DFT results

At the optB88-vdW level, ordered Hf0.125Zr0.875Si (Cm) (remark: doubtful: it includes the strain energy of another functional's geometry) shows an energy relative to the composition-weighted average of HfSi and ZrSi in their Pnma forms of 0.115 meV/atom.